Computed values

Within HSE06 on r²SCAN geometries, a Zn atom (bonded to 4 O; 3.84 Å from the defect) at interstitial H (charge +1; as a hydroxyl; nearest metals Ga at 2.4 Å, Zn at 2.6 Å, Ga at 2.6 Å, Ga at 3.1 Å and Zn at 3.1 Å) in amorphous InGaZnO$_{4}$ (a-InGaZnO$_{4}$) (remark: such values missed their lab check; a learned potential made the glass) is found to have a C_Q (e²qQ/h) of ⁶⁷Zn of 16.1 MHz. Within r2SCAN meta-GGA, a Zn atom (bonded to 4 O; 2.68 Å from the defect) (the higher in coupling of 2 such) at interstitial H (charge +1; as a hydroxyl; nearest metals Zn at 2.5 Å, Zn at 2.5 Å, Zn at 2.5 Å, Zn at 2.6 Å and Zn at 2.7 Å) in amorphous In-Zn mixed oxide with a molar In-to-Zn ratio of 1:3 (remark: such values missed their lab check; a learned potential made the glass) is found to have a C_Q (e²qQ/h) of ⁶⁷Zn of 19.9 MHz and an asymmetry η$_{Q}$ of the quadrupole coupling tensor of 0.48.